Task: estimate the LC-ωPBE-D3(BJ)/SMD//B3LYP-D4 result for the H2O2-induced oxidation in water of the In–P linkage in an In(OH)2(H2O)–PH2 cluster representing InP (3 additional explicit water molecules, 1 M etchant, stepwise oxidation) (remark: this method missed its lab check; in ωB97M-V/SMD it lies below a neighboring minimum, so is no barrier from that side; includes the metal's uptake of water; the metal may hold too few waters).
Answer: Gibbs energy of the second transition state relative to the separated reactants (2 H transfers, 25 °C) -310.5 kJ/mol

Task: estimate the ωB97M-V/C-PCM//B3LYP-D4 result for the aqueous cleavage of the Si-O bond of Si(OH)3-OAl(OH)3⁻ (a cluster model of a silicate of Al) by OH⁻ (3 further explicit waters, etchant at 1 mol/L, associative path) (remark: this method missed its lab check; in ωB97M-V/SMD it lies below a neighboring minimum, so is no barrier from that side; continuum solvation is poor at so high a charge; includes the metal's uptake of water; the metal may hold too few waters; forms with a further bridge, which can be much lower, were left out).
Answer: Gibbs energy of the second transition state relative to the separated reactants (H transfer, 25 °C) 69.5 kJ/mol and Gibbs energy of the third transition state relative to the separated reactants (Si-O breaks, 25 °C) 72.6 kJ/mol

Task: estimate the r²SCAN-D4/SMD//B3LYP-D4 result for the breaking of the Si-Ge bond in a cluster model of SiGe, SiH2(GeH3)-GeH3, on reaction with H2F3⁻ in the aqueous phase (with 3 extra explicit water molecules and 1 M etchant, via an associative route) (remark: this method missed its lab check; no saddle was found, so a constrained structure stands in for it).
Answer: Gibbs energy of the second transition state relative to the separated reactants (Si-Ge breaks, 25 °C) 87.9 kJ/mol

Task: estimate the r²SCAN-D4/SMD//B3LYP-D4 result for the Ge–Si bond-breaking step for Ge(OSiH3)2(SiH3)-SiH3 + OH⁻ in aqueous solution (cluster model of the SiGe underlying the native oxide) (with 3 extra explicit water molecules and 1 M etchant, via an associative route) (remark: this method missed its lab check; no saddle was found, so a constrained structure stands in for it).
Answer: Gibbs energy of the second transition state relative to the separated reactants (Ge-Si breaks, 25 °C) 72.0 kJ/mol

Q: What does ωB97M-V/SMD//B3LYP-D4 give for the ethylenediamine-assisted reaction Si(OSiH3)2(OH)-OSiH3 + H2O (aq, Si-O cleavage, SiO2 cluster model) (with 3 extra explicit water molecules and 1 M etchant, via an associative route) (remark: this method missed its lab check; in ωB97M-V/SMD it lies below a neighboring minimum, so is no barrier from that side)?
A: The Gibbs energy of the second transition state relative to the separated reactants (H transfer, 25 °C) is 35.6 kJ/mol.

Task: estimate the ωB97M-V/C-PCM//B3LYP-D4 result for Si-O cleavage by aqueous HF/H3PO4 in a Si(OH)F2-OSiH3 cluster representing SiO2 (reactants plus 3 explicit H2O, preformed etchant complex conc. 1 M, associative mechanism) (remark: this method missed its lab check; in ωB97M-V/SMD it lies below a neighboring minimum, so is no barrier from that side).
Answer: Gibbs energy of the second transition state relative to the separated reactants (H transfer, 25 °C) 56.8 kJ/mol and Gibbs energy of the third transition state relative to the separated reactants (Si-O breaks, 25 °C) 41.3 kJ/mol

Task: estimate the ωB97M-V/SMD//B3LYP-D4 result for the aqueous cleavage of the Si-O bond of SiF3-OSiF3 (a cluster model of SiO2) by water (3 further explicit waters, in pure water, associative path) (remark: this method missed its lab check; in ωB97M-V/SMD it lies below a neighboring minimum, so is no barrier from that side).
Answer: Gibbs energy of the second transition state relative to the separated reactants (H transfer, 25 °C) -9.3 kJ/mol

Q: What does LC-ωPBE-D3(BJ)/SMD//B3LYP-D4 give for the aqueous cleavage of the Si-N bond of Si(OH)3-N(CH3)2 (a cluster model of SiCN) by water (helped by H3PO4) (3 further explicit waters, etchant at 1 mol/L, associative path) (remark: this method missed its lab check; in ωB97M-V/SMD it lies below a neighboring minimum, so is no barrier from that side)?
A: The Gibbs energy of the second transition state relative to the separated reactants (H transfer, 25 °C) is -18.8 kJ/mol.